Calculated properties

Calculations on amorphous HfO₂ with an InTc overlayer with r2SCAN (remark: a learned potential made the glass; this method failed a lab check: effective work function on HfO₂) yield an effective gate work function φm,eff of 4.04 eV.